First-principles data

## AuAg<sub>3</sub>C<sub>4</sub>N<sub>4</sub>S<sub>4</sub> [P1, No. 1]
r2SCAN results
mean Au NN distance: 2.003 Å